Simulation summary

| Crystal | Space group | Method | Lowest optical phonon at the zone centre (negative if imaginary) [cm⁻¹] |
|---|---|---|---|
| rutile SnO2 | P42/mnm | CHGNet 0.3.0 (machine-learned potential) | 95.53 |
| hexagonal MoSn2 | P6_422, #181 | MACE-MPA-0 (machine-learned potential) | 66.32 |